DFT results

r²SCAN gives MnNiRhSn (space group #216) a lowest antisite pair formation energy of -0.28 eV.
r²SCAN predicts that FeCo$_4$Al (space group #129) (elements: metals) has a lowest antisite pair formation energy of -0.01 eV.